Within r2SCAN+rVV10, CHKN2(0 1 1) (P2_12_12_1) (H termination above NH, from the bulk band edges) is found to have an E_vac − E_CBM of 0.64 eV.
Within DFT-HSE06, Cs2U2O7(0 1 0) (C2/m) (Cs2U2O7 termination above Cs2U2O7, from the bulk band edges) is found to have an E_vac − E_CBM of 1.93 eV.